With MACE-MPA-0 (machine-learned potential), we obtain for Ti10ON (P-1) a mixing enthalpy with respect to C2/c Ti5O and C2/c Ti5N of -0.819 meV/atom.